Q: What does r2SCAN+rVV10 give for P21/c ZrO2 co-doped with 6.25% Sc on the cation sublattice and 3.12% Cl on the anion sublattice (unstressed, disorder represented by a single Zr30Sc2O62Cl2 quasirandom cell)?
A: The mean Bader charge of Sc is 2.08 e, the mean Bader charge of Zr is 2.68 e, the mean Bader charge of O is -1.34 e and the mean Bader charge of Cl is -0.70 e.

Task: estimate the r2SCAN+rVV10 result for monoclinic Hf0.25Zr0.75O2, space group P21/c, doped with scandium (12.5% of cation sites) and containing 3.12% compensating oxygen vacancies (unstressed, disorder represented by a single Zr21Hf7Sc4O62 quasirandom cell).
Answer: mean Bader charge of Sc 2.11 e, mean Bader charge of Zr 2.68 e, mean Bader charge of Hf 2.71 e and mean Bader charge of O -1.35 e

Q: What does r2SCAN+rVV10 give for polar orthorhombic (Pca21) ZrO2 with Sc on 12.5% of the cation sites and compensating vacancies on 3.12% of the O sites ((111)-oriented film at 0% biaxial strain, single Zr28Sc4O62 special quasirandom structure) (remark: the polar phase is strongly distorted)?
A: The mean Bader charge of Sc is 2.12 e, the mean Bader charge of Zr is 2.68 e and the mean Bader charge of O is -1.35 e.